compound	symmetry	theory	remark	maximum magnetic moment on an individual atom [μ_B]	J$_s$ [T]	spin polarization ratio at the Fermi energy (absolute value) [%]	min(E$_{non}$-FM) − E$_{FM}$ [meV per magnetic atom]
YbAgSi	P-62m	r²SCAN	the magnetic order is undecided	0.40	0.09	73	0.0
Ni$_3$(O$_2$)$_4$	R-3	r²SCAN	-	1.39	0.13	38	-20